When rhombohedral silver hexafluoroantimonate(V) [R-3] is calculated with DFT-r2SCAN, the electron DOS effective mass is 0.64 m₀, the effective density of states for electrons at T = 300 K is 1.3e+19 per cm³, the energy difference between the first and second conduction bands is 4.16 eV, the mh is 12 m₀, the hole density-of-states effective mass is 30 m₀ and the hole effective density of states (Nv) at 300 K is 4e+21 per cm³.

We ran DFT-r2SCAN on tetragonal ordered Sr0.8Ca0.2F2 [I4/m] and found that its calculated Eg is 7.64 eV.

When monoclinic Ag2HfF6 [P2_1/c] is calculated with DFT-r2SCAN, the hole effective mass along [010] is 5.8 m₀ and the hole mass 11° off the a-axis is 33 m₀.

When VW5Mo2 [I4/mmm] is calculated with DFT-r2SCAN, the elastic constant C11 is 519 GPa, the elastic constant C12 is 185 GPa, the elastic constant C13 is 184 GPa, the elastic constant C33 is 518 GPa, the elastic constant C44 is 124 GPa and the elastic constant C66 is 124 GPa.

We ran DFT-r2SCAN on monoclinic Tl2U2O7 [C2/m] and found that its dNN(U–O) is 1.85 Å and its dNN(Tl–O) is 2.61 Å.

When La5Co2In [Immm] is calculated with DFT-r2SCAN (remark: elastically unstable), the elastic constant C44 is -12.2 GPa, the elastic constant C55 is 23.1 GPa and the elastic constant C66 is -14.7 GPa.

When Sc3GeN [Pm-3m] is calculated with DFT-r2SCAN, the partial DOS of Sc 3d states at EF per eV and Sc atom is 0.82, the partial DOS of Ge 4s states at EF per eV and Ge atom is 0.016, the partial DOS of Ge 4p states at EF per eV and Ge atom is 0.12 and the partial DOS of N 2p states at EF per eV and N atom is 0.050.

When hexagonal Ni2Zn3In [P6/mmm] is calculated with DFT-r2SCAN, the nearest-neighbour spacing d(Zn–Zn) is 2.45 Å, the dNN(Ni–Zn) is 2.49 Å and the dNN(Ni–In) is 2.83 Å.

We ran r²SCAN+rVV10 on La8PSe4S3 [R-3m] and found that its V/N is 27.0 A^3/atom.

When monoclinic FrPd2Cl8 [P2/m] is calculated with r²SCAN+rVV10, the energy width ΔE of the hyperbolic window is 1.26 eV and the ⟨ε2^inter⟩ (800–2500 nm) is 1.7.

We ran DFT-r2SCAN on monoclinic Sc3Zr2TiN6 [C2/m] and found that its magnitude of the Ti quadrupole coupling constant is 5.78 MHz and its highest-frequency Ti NQR line is 1.21 MHz.

We ran r²SCAN shifted to the HSE06 gap on rhombohedral Sc6CrO12 [R-3] and found that its calculated optical absorption onset relative to Eg is 0.06 eV, its direct absorption edge (α = 10 μm⁻¹) is 2.06 eV, its α_direct at λ = 589 nm is 14 per μm and its ideal solar cell efficiency η (thickness L = 0.5 μm, direct absorption) is 22.3 %.

We ran DFT-r2SCAN on rhombohedral Bi2ZnPdO6 [R3] and found that its Bi 6s PDOS per atom integrated over occupied states is 1.8, its barycentre of the filled part of the Bi 6s band referenced to the valence band edge Ev is -8.68 eV, its Bi 6p PDOS per atom integrated over occupied states is 1.3, its barycentre of the filled part of the Bi 6p band referenced to the valence band edge Ev is -3.80 eV, its Zn 3d PDOS per atom integrated over occupied states is 9.9 and its barycentre of the filled part of the Zn 3d band referenced to the valence band edge Ev is -5.26 eV.

We ran DFT-r2SCAN on cubic CaScPdPt [F-43m] and found that its volume-normalized absorption cross section of a small nanosphere in water (400–700 nm) is 33 μm²/μm³ and its volume-normalized absorption cross section of a small nanosphere in water (700–1350 nm) is 5.4 μm²/μm³.

We ran DFT-r2SCAN on monoclinic ordered Sr0.5Ca1.5Au [C2/m] and found that its formation enthalpy is -0.58 eV per atom.

When triclinic C12H16NiO2S8 [P-1] is calculated with DFT-r2SCAN, the band gap Eg neglecting spin-orbit coupling (r2SCAN) is 0.67 eV.